When the band of the Ga-O stretch of OH bonded to Ga (one mode per cell) at the reacting site after the step Ga-O-H* + HfCl4 → Ga-O-HfCl3* + HCl (earlier: GaMe3 binds at O-H and loses Me as CH4, then H2O replaces the grafted group's Me with OH, releasing CH4 (twice)) on low-cristobalite SiO2(101) (single-silanol coverage: 4.9 nm⁻²) (cell area 1.6 nm²) is calculated with PBEsol (remark: another conformer than in r2SCAN+rVV10; the product may have lower forms), the mean length of the stretching bonds is 1.798 Å.